First-principles data

[HSE06 hybrid DFT] polar orthorhombic ZrO₂, K interstitial (Kᵢ): distance from the K atom to its nearest neighbour, O (charge +1) = 2.29 Å, distance from the K atom to its nearest neighbour, O (charge 0) = 2.29 Å
[HSE06 hybrid DFT] HfO₂ [Pca2₁], K interstitial (Kᵢ) (remark: the guest may have taken a host atom's site; this charge state isn't settled): distance from the K atom to its nearest neighbour, O (charge -3) = 2.29 Å
[r2SCAN meta-GGA] ZrSiO₄ [I4₁/amd], K interstitial (Kᵢ): distance from the K atom to its nearest neighbour, O (charge +1) = 2.23 Å, distance from the K atom to its nearest neighbour, O (charge 0) = 2.26 Å
[r2SCAN meta-GGA] rutile TiO2 [P42/mnm], K on Ti's site: distance from the K atom to its nearest neighbour, O (charge +1) = 2.30 Å, displacement of the K atom from the lattice site (charge +1) = 1.23 Å, distance from the K atom to its nearest neighbour, O (charge -1) = 2.29 Å, displacement of the K atom from the lattice site (charge -1) = 0.65 Å, distance from the K atom to its nearest neighbour, O (charge -3) = 2.25 Å, displacement of the K atom from the lattice site (charge -3) = 0.19 Å
[DD-RSH-CAM] Aurivillius-phase SrBi₂Ta₂O₉ [Cmc2₁], K-for-Bi substitution (KBi) (remark: this charge state isn't settled): distance from the K atom to its nearest neighbour, O (charge -2) = 2.64 Å, displacement of the K atom from the lattice site (charge -2) = 0.57 Å
[HSE06 hybrid DFT] cuprite Cu₂O, K-for-Cu substitution (KCu): distance from the K atom to its nearest neighbour, O (charge 0) = 2.38 Å, displacement of the K atom from the lattice site (charge 0) = 0.08 Å
[DD-RSH-CAM] bixbyite In2O3 [Ia-3], interstitial K: distance from the K atom to its nearest neighbour, O (charge +1) = 2.43 Å
[r2SCAN+rVV10] α-SnO, K interstitial (Kᵢ): distance from the K atom to its nearest neighbour, O (charge +1) = 2.54 Å